Crystal, Symmetry, Functional, Remark, Electron band mass [mₑ]
Sr5CaO6, "C2/m, no. 12", r²SCAN, doubtful, 0.52